Task: estimate the r2SCAN meta-GGA result for Pr3Pt3Sb4 (I-43d).
Answer: electric field gradient V_zz at Sb -13.7 ×10²¹ V/m², asymmetry parameter of the electric field gradient at Sb 0.00, absolute value of eQV_zz/h at the antimony nucleus 180 MHz and max. NQR freq. (Sb) 54.1 MHz

Q: What does r2SCAN meta-GGA give for La5GaSn2 (I4/mcm)?
A: The electric field gradient V_zz at Ga is 8.76 ×10²¹ V/m², the asymmetry parameter of the electric field gradient at Ga is 0.00, the absolute value of eQV_zz/h at the gallium nucleus is 36.2 MHz, the max. NQR freq. (Ga) is 18.1 MHz, the electric field gradient V_zz at Sn is 8.80 ×10²¹ V/m² and the asymmetry parameter of the electric field gradient at Sn is 0.87.

Q: What does r2SCAN meta-GGA give for Rh4SiAs3 (Pm)?
A: The electric field gradient V_zz at Si is 3.78 ×10²¹ V/m² and the asymmetry parameter of the electric field gradient at Si is 0.78.

Task: estimate the r2SCAN meta-GGA result for Cs2PdClF3 (Amm2).
Answer: electric field gradient V_zz at Cs 7.14 ×10²¹ V/m², asymmetry parameter of the electric field gradient at Cs 0.34, absolute value of eQV_zz/h at the cesium nucleus 0.592 MHz, max. NQR freq. (Cs) 0.125 MHz, electric field gradient V_zz at Cl 18.9 ×10²¹ V/m² and asymmetry parameter of the electric field gradient at Cl 0.04